Calculated properties

tetragonal Ti₅Se₄ (space group I4/m, tetragonal), chromium incorporated on the titanium sublattice (7-fold site), 1 in every 15 substituted by PET-OMat-S (machine-learned potential) => substitution energy 1.62 eV
HfWN (space group P3m1), (11-20) surface, 6.2 Å film by r2SCAN+D3(BJ) => density of states N(E) averaged over approximately EF ± 0.2 eV 0.466 states/eV per atom
Ti8SnGeN4O2 (space group Imm2) by hybrid DFT (HSE06) => calculated energy band gap 0.00 eV
Rb2NaMnO4 (space group P21/m), (010) surface, 5.9 Å film by DFT (PBEsol) => surface energy σ 0.31 J/m²
trigonal LaAu₂ZnGa₂ (space group P3̄m1, trigonal) by HSEsol => density of states N(E) averaged over approximately EF ± 0.2 eV 0.384 states/eV per atom
monoclinic Sn₂S₃ (space group P2₁/m, monoclinic), 2D sheet, 2 monolayers by rSCAN => electron affinity (EA) 4.72 eV; vs lab value: Sn2S3 (Pnma): electron affinity = 3.56 eV (single crystal, 300 K, XPS and IPES)
tetragonal LaCuAlSi₂ (space group I4̄m2, tetragonal) by HSEsol => calculated energy band gap 0.00 eV
CdZn5S2Se4 (space group P3m1), neutral Cd-on-Zn antisite (site 4 of 5), 36-atom cell, from the pure elements by MACE-MPA-0 (machine-learned potential) => E_f 0.34 eV
tetragonal V₂Pd₃ (space group I4/mmm, tetragonal) by MACE-MPA-0 (machine-learned potential) => lowest optical-branch frequency at the BZ center (negative for an imaginary mode) 78.06 1/cm
monoclinic ordered Zn₀.₇₅Hg₀.₂₅S₀.₂₅Se₀.₇₅ (space group Pm, monoclinic) by MACE-MPA-0 (machine-learned potential) => bulk modulus 54 GPa
hexagonal CaLa₃Te₄ (space group P6₃/mmc, hexagonal), selenium incorporated on the tellurium sublattice (next to 3 Ca and 3 La), dopant: Se, 3.12% by DFT (PBEsol) => density of states N(E) averaged over approximately EF ± 0.4 eV 0.594 states/eV per atom
monoclinic Li₂AlPt₃Pd₆ (space group C2/m, monoclinic) by DFT (PBEsol) => heat of formation -0.41 eV/atom
trigonal Pd₃Ni₃GeSi₂ (space group P31m, trigonal) by vdW-DF => density of states N(E) averaged over approximately EF ± 0.4 eV 0.278 states/eV per atom
monoclinic ordered YTa₀.₅Nb₀.₅O₄ (space group C2, monoclinic) by DFT (r2SCAN) => harmonic average of the effective mass of holes over crystal directions 1.823 m₀
Bi2SeO6 (space group Ccce), (110) surface, 8.0 Å film by hybrid DFT (HSE06) => surface energy σ 0.15 J/m²
cubic HfRuFeGa (space group F4̄3m, cubic) by HISS => calculated energy band gap 0.00 eV